{"formula": "monoclinic barium cadmium indium antimonide Ba3CdInSb4", "sg": "Cm", "xc": "SevenNet-0 (machine-learned potential)", "remark": "doubtful: the cell and its end members may not have kept one structure", "ΔH_mix relative to Ba3Cd2Sb4 (C2/m) and Ba3In2Sb4 (C2/m) [meV/atom]": -1.566}